Simulation summary

GGA-PBEsol gives HgZn₂S₃ (110) in P2₁ (11.4 Å thick film) an E_surf of 0.35 J m⁻².
MACE-MPA-0 (machine-learned potential) predicts that Ca substituting for Rb in RbKAuSb in P2₁/m (substitution level 1/8) has a ΔE_sub of -0.03 eV.